Crystal	Case	Theory	Mean distance from Na to 3 O neighbours (for the defect's Na) [Å]
sapphire (alumina)	Na atom occupying an Al lattice site, q = -2, point group C3	PBEsol at r²SCAN's lattice	2.024